DFT results

When SrBi4Te3 (No. 221) is calculated with r²SCAN, the energy of formation is -0.51 eV per atom.

We ran r²SCAN on LuRuSi (No. 62) and found that its energy of formation is -0.90 eV per atom.

When NbS2F2 (P-1) is calculated with r²SCAN, the energy of formation is -2.05 eV per atom.

When LuPt2 (No. 227) is calculated with r²SCAN, the energy of formation is -1.14 eV per atom.

When BaZnO2 (No. 62) (no spin) is calculated with r²SCAN, the energy of formation is -2.21 eV per atom.

When BaNbN2 (No. 129) is calculated with r²SCAN, the energy of formation is -1.15 eV per atom.

We ran r2SCAN+D4 on AgHgAlSe3 (C2221) and found that its energy of formation is -0.56 eV per atom.

When NaAlSe2 (No. 122) is calculated with r2SCAN+rVV10, the energy of formation is -1.21 eV per atom.

When TiAl4C4 (No. 166) is calculated with r²SCAN, the energy of formation is -0.15 eV per atom.

When PtGeSb (P21/c) is calculated with r²SCAN, the energy of formation is -0.46 eV per atom.

We ran r2SCAN+rVV10 on Sn2SeBr2 (No. 31) and found that its energy of formation is -0.60 eV per atom.

We ran r²SCAN on NaGe2N3 (No. 44) and found that its energy of formation is -0.27 eV per atom.

When Au3PbBi2 (P-6m2) is calculated with r²SCAN, the energy of formation is -0.02 eV per atom.

When CaAg5P (No. 139) is calculated with r²SCAN, the energy of formation is -0.32 eV per atom.

When Sn4OSe3 (No. 31) is calculated with r2SCAN+rVV10, the energy of formation is -0.64 eV per atom.

We ran r²SCAN on Y2Be2SiO7 (P-421m) and found that its energy of formation is -3.45 eV per atom.

Experimentally, ZnMoO4 (P-1) has a formation enthalpy of -1139.7 kJ/mol. We ran r2SCAN+rVV10 on beta-ZnMoO4 and found that its energy of formation is -2.03 eV per atom.

Experimentally, CaZn2 (Imma) has a formation enthalpy of -22.5 kcal/mol (298 K). We ran r²SCAN on CaZn2 (P6/mmm) and found that its energy of formation is -0.29 eV per atom.

We ran GGA-PBE on Hf4ZnC3 (R-3m) and found that its energy of formation is -0.76 eV per atom.

When ScRhH (No. 51) is calculated with r²SCAN, the energy of formation is -0.80 eV per atom.

When LiGaGe (No. 186) is calculated with r²SCAN, the energy of formation is -0.32 eV per atom.

When Y2O3 (Ia-3) is measured, the formation enthalpy is -3.9523 eV/atom. When A-type Y2O3 is calculated with HSE06, the energy of formation is -3.65 eV per atom.

We ran r²SCAN on Os2Rh (No. 194) and found that its energy of formation is 0.02 eV per atom.

We ran r²SCAN on ScBe4B (No. 191) and found that its energy of formation is -0.21 eV per atom.